Simulation summary

With HSE06+D3, we obtain for CH3SiNO (Pnma) (-2% biaxial strain in the (001) plane) a largest N–ligand distance in the first coordination shell of 1.191 angstrom and a strain perpendicular to the (001) plane of 1.060 %.

With MACE-MPA-0 (machine-learned potential), we obtain for N<sub>6</sub>Sc<sub>8</sub>Zr (R-3, No. 148) (at 1.5 GPa) an atomic volume of 14.1 Å3/atom.

Calculations on Ag<sub>3</sub>La<sub>3</sub>Sb<sub>4</sub> (I-43d, No. 220) (cell parameters taken from La<sub>3</sub>Au<sub>3</sub>Sb<sub>4</sub>) with PBEsol yield a calculated smallest direct gap of 0.634 eV.

With PBEsol, we obtain for FeGa<sub>5</sub>U (P4/mmm, No. 123) a mean density of states in a window of roughly ±0.2 eV centred on E<sub>F</sub> of 0.873 states/eV per atom, a spin polarisation in the vicinity of the Fermi level of 1.99 % and a largest on-site spin moment of 1.184 μB.

Calculations on BrCoO<sub>6</sub>Rb (P312, No. 149) (cell parameters taken from RbCoO<sub>6</sub>I) with PBEsol yield a net magnetization of 0.11 μB per atom.

Calculations on ordered Ga<sub>0.5</sub>Al<sub>0.5</sub>Bi (Aem2, No. 39) with MACE-MPA-0 (machine-learned potential) yield a ΔH<sub>f</sub> of 0.04 eV/atom.

With SOGGA11, we obtain for AsC<sub>3</sub>In<sub>5</sub> (P6<sub>3</sub>mc, No. 186) a calculated VBM–CBM gap of 0.00 eV.

Calculations on Zr6IrCo (I4/mmm) with MACE-MPA-0 (machine-learned potential) yield a minimum optical phonon frequency ω<sub>min</sub> at the Γ point (imaginary modes negative) of 68.61 1/cm.

Calculations on ordered GeSe<sub>0.75</sub>Te<sub>0.25</sub> (Pm, No. 6) (-0.8% [010] uniaxial strain) with GW (G0W0 from r2SCAN) yield a calculated smallest direct gap of 1.280 eV.

Calculations on ordered W<sub>0.5</sub>Mo<sub>0.5</sub>Se<sub>0.75</sub>Te<sub>1.25</sub> (P3m1, No. 156) (under biaxial strain of -3% in the (0001) plane) with r2SCAN+rVV10 yield a calculated smallest direct gap of 1.076 eV.

With B3LYP, we obtain for ordered Ge<sub>0.875</sub>Si<sub>0.125</sub> (P-4m2, No. 115) (remark: doubtful: the k-mesh, or the interpolation on it, may be too coarse) a calculated smallest direct gap of 1.460 eV.

Calculations on MoNb<sub>2</sub>Ni (Fm-3m, No. 225) with RPA@r2SCAN yield a ΔH<sub>f</sub> of -0.02 eV/atom.